Calculated properties

1. Si(100)-(2×1), with one H on each dimer atom, etch step (*Si)SiF3 + HF(g) + HF(g) → *SiH + HF(g) + SiF4(g) (HF breaking the last Si-Si back bond, with a second HF as the proton's relay; once the site has reacted with 2 HF), 1.18 nm² cell: RPBE//r²SCAN+rVV10 (remark: not checked against measurements) co-adsorption energy of both molecules before reaction (negative if bound) -0.14 eV, reaction energy (from the separated reactants to the separated products) -1.81 eV, reaction energy (from the separated reactants to the adsorbed products, before desorption) -1.63 eV, desorption energy of both gaseous products -0.18 eV
2. silanol-terminated alpha-cristobalite SiO₂ (101) surface, 4.9 OH nm⁻², all single silanols, etch step (*O)3Si(OH) + HF(g) + HF(g) → (*O)3SiF + HF(g) + H2O(g) (HF replacing OH, with a second HF as the proton's relay), 1.63 nm² surface cell: HSE06-D3(BJ)//r²SCAN+rVV10 (remark: not checked against measurements) co-adsorption energy of both molecules before reaction (negative if bound) -1.10 eV, reaction energy (from the separated reactants to the separated products) -0.32 eV, reaction energy (from the separated reactants to the adsorbed products, before desorption) -1.64 eV, desorption energy of both gaseous products 1.33 eV